{"compound": "GaN(000-1) surface with hydrogen adatoms", "system": "neutral Y atom on Ga's site, three-quarters of the surface atoms H-terminated, A = 1.05 nm² per cell", "method": "r²SCAN+rVV10", "mean length of the Y atom's bonds to the host (in the second atomic layer) [Å]": 2.20, "mean length of the Y atom's bonds to the host (in the sixth atomic layer) [Å]": 2.18}